DFT (LDA) predicts that Sb₆Se₂Te₇ (space group C2/m) (remark: doubtful: it includes the strain energy of another functional's geometry) has an E_form of -0.12 eV per atom.
PBE+D4 gives Cd₄Zn₂SeSTe₄ (space group C2) an E_form of -0.54 eV per atom.
DFT-r2SCAN gives YAl3N4 (space group Pmmm) (remark: doubtful: it includes the strain energy of another functional's geometry) an E_form of -1.32 eV per atom.
DFT-r2SCAN gives KSbSe₂ (space group P2/c) (remark: doubtful: it includes the strain energy of another functional's geometry) an E_form of -0.81 eV per atom.
DFT-r2SCAN predicts that In₅PAs₄ (space group Cm) has an E_form of -0.39 eV per atom.
PBE+rVV10L gives cobalt metastannate (space group R-3) (remark: doubtful: it includes the strain energy of another functional's geometry) an E_form of -1.25 eV per atom.
DFT-PBEsol gives AuInSe₂ (space group R3m) an E_form of -0.23 eV per atom.
PW91 gives In₅AlSb₆ (space group Cm) (remark: doubtful: it includes the strain energy of another functional's geometry) an E_form of -0.14 eV per atom.
PBE+D3(BJ) predicts that ScSb₃SeTe₅ (space group Cm) has an E_form of -0.38 eV per atom.
DFT-PBEsol gives TiVO4 (space group P21) an E_form of -2.77 eV per atom.
DFT-r2SCAN gives HfZrTi₂O₈ (space group I-4) (remark: doubtful: it includes the strain energy of another functional's geometry) an E_form of -3.58 eV per atom.
BLYP gives CuNiSeTe (space group R3m) (remark: doubtful: it includes the strain energy of another functional's geometry) an E_form of 0.18 eV per atom.